According to LAK, NaSbTe2 (P1) (58% unlike-species pairs, P1 ordering) (remark: doubtful: it includes the strain energy of another functional's geometry) has a relative energy vs. C2/c ordering of 22.85 meV atom⁻¹.
At the hybrid DFT (HSE06) level, Al2TaC2 (C2/m) (Immm-type ordering) (remark: doubtful: it includes the strain energy of another functional's geometry) shows a relative energy vs. C2/c ordering of 40.71 meV atom⁻¹.